Computed values

Task: estimate the r²SCAN molecular dynamics result for the recoil ejection of HCl from the surface of α-cristobalite SiO2(101) with 4.9 single silanols per nm², then modified (added HCl: 3.7 per nm²) (kick along the outward normal to the group HCl as a whole, which has no covalent bonds to the surface and whose Cl is outermost, 1.63 nm² cell at 0 K, one trajectory after a recoil of 0.7592 eV).
Answer: rise of the HCl (at 26.8 fs) 0.520 Å, rise of the HCl (at 55.3 fs) 1.02 Å, rise of the HCl (at 86.8 fs) 1.51 Å, rise of the HCl (at 124.3 fs) 2 Å, rise of the HCl (at 169.3 fs) 2.51 Å and rise of the HCl (at 221.8 fs) 3 Å